Simulation summary

Crystal & Space group & Case & Theory & Remark & Result \\
\hline
monoclinic gallium oxide & - & P atom occupying an O lattice site, 3-fold Ga-coordinated O site, mean distance 1.91 Å, total magnetic moment 0 μB for q = +1 and 1 μB for q = 0, metastable configuration for q = +1 & HSE06 & a lower electronic state was found; one charge is never the lowest (negative U); the host also self-traps holes; such energies were too low in their lab check & vertical optical emission energy, defect to valence band, charge 0 before capture 0.83 eV \\
3C-silicon carbide & F$\bar{4}$3m & H interstitial, net spin moment: 1 μB for charge 0, 0 μB for charge -1, metastable defect configuration for charge 0 & HSE06 & one charge is never the lowest (negative U); such energies were too low in their lab check & vertical emission energy for radiative electron capture at charge state 0 0.70 eV; vertical electron photoionization energy of the defect in charge state -1 1.71 eV; vertical optical emission energy, defect to valence band, charge -1 before capture 0.52 eV; vertical photoionisation energy for hole release from charge state 0 1.53 eV \\
gallium phosphide (GaP) & - & Rh atom occupying a Ga lattice site, net spin moment: 2 μB for charge 0, 3 μB for charge -1, metastable defect configuration for charge 0 & HISS & such values missed their lab check & vertical emission energy for radiative electron capture at charge state 0 1.37 eV; vertical electron photoionization energy of the defect in charge state -1 1.81 eV; vertical optical emission energy, defect to valence band, charge -1 before capture 0.74 eV; vertical photoionisation energy for hole release from charge state 0 1.17 eV \\
monoclinic hafnium oxide & - & defect pair of a W atom occupying a Hf lattice site and a Si atom occupying a Hf lattice site, total magnetization (μB): 0 for q = +2, 1 for q = +1 & HSE06 & the host also self-traps holes; such energies were too low in their lab check & vertical optical emission energy, defect to valence band, charge +1 before capture 2.27 eV; vertical photoionisation energy for hole release from charge state +2 4.10 eV \\